First-principles data

| formula | case | theory | remark | E(adsorbed products) − E(separated reactants) [eV] |
|---|---|---|---|---|
| a-InGaZnO$_{4}$ with an OH site density of 6.9 sites/nm² | reaction SiMe3(NMe2) → SiMe3* + NMe2* (SiMe3(NMe2) = (dimethylamino)trimethylsilane), 1.16 nm² cell | optB88-vdW//r2SCAN+rVV10 | not checked against measurements; one patch of a glass that a learned potential made; the slab has a lower form | -1.70 |